Calculated properties

[AM05] selenium monosulfide (SeS) (space group #123) (remark: doubtful: the cell and its end members may not have kept one structure): ΔE_mix vs. Pm-3m S and Pm-3m Se = 15.79 meV/atom
[MACE-MPA-0 (machine-learned potential)] S3 Se1 (space group #229) (remark: doubtful: the cell and its end members may not have kept one structure): ΔE_mix vs. Pm-3m S and Pm-3m Se = 3.110 meV/atom